Calculations on Mg at the Σ17 (530)[001] symmetric tilt boundary in bcc Mo (solute replacing Mo at 0.5 Å from the GB plane, coverage of 1 atom per 0.87 nm²) with r²SCAN (remark: this method missed its lab check) yield an E_seg vs. substitutional solute in bulk Mo (E_seg < 0: segregation favored) of -0.09 eV.